Simulation summary

Within PBE, Ni20Ga3B6 in Fm-3m is found to have a largest spin moment on one atom of 0.000 μB.

Within PBE, Sr2TiMnO6 in P4/mmm (at 4 GPa) (remark: not the ground state) is found to have a largest spin moment on one atom of 2.596 μB.

Within PBE+U, BaSr3V2O8 in Cm is found to have a largest spin moment on one atom of 0.970 μB.

Within PBE, ScFeSi3 in Cmmm is found to have a largest spin moment on one atom of 0.000 μB.